DFT results

With GGA-PBEsol, we obtain for a neutral In vacancy (site 4 of 6) in In6AlSb7 (P1) (28-atom cell) a computed electronic gap between occupied and empty levels of 0.000 eV.
With LDA, we obtain for neutral antisite gallium on the arsenic sublattice (Ga_As) (site 7 of 8) in GaAl₃As₄ (#156) (periodic cell with 64 atoms) a computed electronic gap between occupied and empty levels of 0.000 eV.
With rev-vdW-DF2, we obtain for a neutral silicon vacancy (V_Si) (site 13 of 13) in GeSi₁₃ (#8) (periodic cell with 28 atoms) a computed electronic gap between occupied and empty levels of 0.000 eV.
With r²SCAN, we obtain for substitutional lead on the copper site (Pb_Cu) in Cu₂HgSnTe₄ (#121) (Pb doping level: 10%) a computed electronic gap between occupied and empty levels of 0.000 eV.
With optPBE-vdW, we obtain for stannite-type Cu₂HgSnSe₄ a computed electronic gap between occupied and empty levels of 0.000 eV.
Calculations on neutral antisite nickel on the magnesium sublattice (Ni_Mg) in Mg₆NiO₈ (#225) (periodic cell with 30 atoms) with GGA-PBEsol yield a computed electronic gap between occupied and empty levels of 0.244 eV.
With HSE12, we obtain for a neutral chlorine vacancy (V_Cl) in Li₂TeCl₆ (#162) (periodic cell with 27 atoms) a computed electronic gap between occupied and empty levels of 1.945 eV, a net magnetic moment of the simulation cell (spin only) of 1 Bohr magnetons and a maximum local spin moment of 0.376 Bohr magnetons.
With GGA-PBEsol, we obtain for Si substituting for As in Sr2SbSnAs (P-1) (1 in 6) (remark: doubtful: the moment doesn't fit the electron count, so bands are partly filled on this k-mesh) a computed electronic gap between occupied and empty levels of 0.000 eV.
With HSE, we obtain for a neutral nitrogen vacancy (V_N) (site 1 of 2) in La₃Si₂N₃O₄ (#119) (periodic cell with 48 atoms) a computed electronic gap between occupied and empty levels of 0.000 eV.
With GGA-PBEsol, we obtain for substitutional tellurium on the antimony site (Te_Sb) (site 3 of 5) in Ga₄Al₂AsSb₅ (#156) (1 of 20 replaced) a computed electronic gap between occupied and empty levels of 0.000 eV.
Calculations on Bi substituting for P in Cu3PSe4 (Pmn21) (1 in 4) with HSE yield a computed electronic gap between occupied and empty levels of 0.194 eV.
With SG4, we obtain for substitutional tellurium on the antimony site (Te_Sb) (site 1 of 7) in In₇GaAsSb₇ (#8) (1 of 21 replaced) a computed electronic gap between occupied and empty levels of 0.000 eV.